compound	functional	CBM of Zn0.4375Cd0.5625S relative to Hg0.125Zn0.875S0.3125Se0.6875 [eV]	VBM of Hg0.125Zn0.875S0.3125Se0.6875 relative to Zn0.4375Cd0.5625S [eV]	calculated band gap of Hg0.125Zn0.875S0.3125Se0.6875 [eV]	calculated band gap of Zn0.4375Cd0.5625S [eV]
interface of Hg0.125Zn0.875S0.3125Se0.6875 with Zn0.4375Cd0.5625S on a (001) Zn0.4375Cd0.5625S substrate	HSE06 with spin–orbit coupling	-0.155	0.631	2.036	2.512